Computed values

ωB97M-V//ωB97X-D3(BJ) gives the gas-phase dissociation TeMe(OtBu)⁺ → TeMe⁺ + OtBu (remark: not checked against measurements) a 0 K dissociation energy of 3.05 eV.

ωB97M-V//ωB97X-D3(BJ) predicts that the gas-phase dissociation SiCl3(hfac)⁻ → SiCl2(hfac)⁻ + Cl (hfac: hexafluoroacetylacetonato) (remark: not checked against measurements) has a 0 K dissociation energy of 3.07 eV.

ωB97M-V//ωB97X-D3(BJ) predicts that the gas-phase dissociation MnCp(CO)(NCMe)⁺ → Mn(CO)(NCMe)⁺ (rearranged) + Cp (NCMe: acetonitrile) (remark: not checked against measurements; a ground state's spin is unsure) has a 0 K dissociation energy of 3.27 eV.